Computed values

Within diffusion Monte Carlo on cohesion (with LDA's fixed nodes), griceite (LiF) is found to have a DMC cohesive energy of 4.45 eV per atom. As measured, it has a cohesive energy of 849 kJ/mol (enthalpy of atomization).

Within diffusion Monte Carlo on cohesion (with LDA's fixed nodes), L-SbOF [Pnma] is found to have a DMC cohesive energy of 4.00 eV per atom.